First-principles data

[HSE06 on r2SCAN geometries] non-crystalline InGaZnO4 formed by cooling at 3 kelvin per picosecond, O atom (bonded to 1 In, 1 Ga and 1 Zn; 3.89 Å from the defect) at an O vacancy holding one H (charge +1; as H on metal; the missing O was bonded to 1 In, 1 Ga and 2 Zn; nearest metals Zn at 1.8 Å, In at 2.2 Å, Zn at 2.3 Å, Zn at 3.0 Å and Ga at 3.1 Å) (remark: such values missed their lab check; a learned potential made the glass): ¹⁷O C_Q = 5.25 MHz